Calculated properties

When a Si dangling bond (backed by one Ge, one O and one Si) near the interface of HfO2/SiO2 on Si0.75Ge0.25(001) strained to Si (0.6 Å into the Si0.75Ge0.25 from interface 1, the upper (001) face of Si0.75Ge0.25 against SiO2, total charge 0, reaction: Si-H + H2S → Si-SH + H2) is calculated with HSE (remark: one path at one site in one model; an end point may not be fully relaxed; the products have a lower arrangement; not checked against measurements), the ΔE of the final state (reference: passivated site alone at q = 0 and free H2S) is 0.44 eV.